First-principles data

Ag₂CdSiSeTe₃ (space group Cm), (010) surface, 13.1 Å thick film | HISS+SOC | calculated lowest direct band-gap energy E_dir: 1.685 eV